r2SCAN+rVV10 run on Ti-Mo-Cu compound Ti4Mo3Cu [#47] finished: mean density of states in a window of roughly ±0.2 eV centred on EF = 1.020 states/eV per atom